crystal, symmetry, theory, result
MnNiTe, F-43m, r²SCAN, Drude plasma frequency 0.35 eV; rms Fermi velocity ⟨v_F²⟩^(1/2) 2.14 ×10⁵ m/s; figure of merit ρ0λ 988 ×10⁻¹⁶ Ω m²; charge-current spin polarization Pj 97 %
CaNiRuP2, I-4m2, r²SCAN, Drude plasma frequency 2.92 eV; rms Fermi velocity ⟨v_F²⟩^(1/2) 3.99 ×10⁵ m/s; figure of merit ρ0λ 24.0 ×10⁻¹⁶ Ω m²; minimum plasma energy ħω_p 2.85 eV; maximum plasma energy ħω_p 3.05 eV; ρ0λ along the best axis 24.0 ×10⁻¹⁶ Ω m²
AlTiV2, F-43m, r²SCAN, Drude plasma frequency 3.22 eV; rms Fermi velocity ⟨v_F²⟩^(1/2) 2.72 ×10⁵ m/s; figure of merit ρ0λ 13.6 ×10⁻¹⁶ Ω m²; charge-current spin polarization Pj -9 %
FeHfRhSn, F-43m, r²SCAN, Drude plasma frequency 2.93 eV; rms Fermi velocity ⟨v_F²⟩^(1/2) 4.02 ×10⁵ m/s; figure of merit ρ0λ 23.8 ×10⁻¹⁶ Ω m²
Al2CoFeHf2Rh2, P-4m2, r²SCAN, Drude plasma frequency 2.53 eV; rms Fermi velocity ⟨v_F²⟩^(1/2) 4.71 ×10⁵ m/s; figure of merit ρ0λ 37.3 ×10⁻¹⁶ Ω m²; minimum plasma energy ħω_p 2.51 eV; maximum plasma energy ħω_p 2.55 eV; ρ0λ along the best axis 36.4 ×10⁻¹⁶ Ω m²
AlB4V, P6/mmm, r²SCAN, Drude plasma frequency 4.23 eV; rms Fermi velocity ⟨v_F²⟩^(1/2) 5.95 ×10⁵ m/s; figure of merit ρ0λ 16.8 ×10⁻¹⁶ Ω m²; minimum plasma energy ħω_p 3.41 eV; maximum plasma energy ħω_p 4.58 eV; ρ0λ along the best axis 14.2 ×10⁻¹⁶ Ω m²
AsMgPd5, P4/mmm, r²SCAN, Drude plasma frequency 4.52 eV; rms Fermi velocity ⟨v_F²⟩^(1/2) 6.84 ×10⁵ m/s; figure of merit ρ0λ 17.0 ×10⁻¹⁶ Ω m²; minimum plasma energy ħω_p 4.25 eV; maximum plasma energy ħω_p 5.01 eV; ρ0λ along the best axis 13.4 ×10⁻¹⁶ Ω m²
Li2P2Zr, P-3m1, r²SCAN, Drude plasma frequency 0.68 eV; rms Fermi velocity ⟨v_F²⟩^(1/2) 3.12 ×10⁵ m/s; figure of merit ρ0λ 370 ×10⁻¹⁶ Ω m²; minimum plasma energy ħω_p 0.36 eV; maximum plasma energy ħω_p 0.79 eV; ρ0λ along the best axis 288 ×10⁻¹⁶ Ω m²
FeIr5Rh6, Immm, r²SCAN, Drude plasma frequency 4.09 eV; rms Fermi velocity ⟨v_F²⟩^(1/2) 3.00 ×10⁵ m/s; figure of merit ρ0λ 9.77 ×10⁻¹⁶ Ω m²; minimum plasma energy ħω_p 3.65 eV; maximum plasma energy ħω_p 4.40 eV; ρ0λ along the best axis 8.56 ×10⁻¹⁶ Ω m²
Ca2RuIr3Ge4, P-4m2, r²SCAN, Drude plasma frequency 4.22 eV; rms Fermi velocity ⟨v_F²⟩^(1/2) 5.46 ×10⁵ m/s; figure of merit ρ0λ 16.1 ×10⁻¹⁶ Ω m²; minimum plasma energy ħω_p 2.80 eV; maximum plasma energy ħω_p 4.77 eV; ρ0λ along the best axis 12.8 ×10⁻¹⁶ Ω m²
ScFeNiP2, I-4m2, r²SCAN, Drude plasma frequency 4.08 eV; rms Fermi velocity ⟨v_F²⟩^(1/2) 4.76 ×10⁵ m/s; figure of merit ρ0λ 15.0 ×10⁻¹⁶ Ω m²; minimum plasma energy ħω_p 3.70 eV; maximum plasma energy ħω_p 4.75 eV; ρ0λ along the best axis 11.6 ×10⁻¹⁶ Ω m²
Pd12PtZn3, P4/mmm, r²SCAN, Drude plasma frequency 4.63 eV; rms Fermi velocity ⟨v_F²⟩^(1/2) 3.07 ×10⁵ m/s; figure of merit ρ0λ 8.71 ×10⁻¹⁶ Ω m²; minimum plasma energy ħω_p 4.05 eV; maximum plasma energy ħω_p 4.90 eV; ρ0λ along the best axis 8.10 ×10⁻¹⁶ Ω m²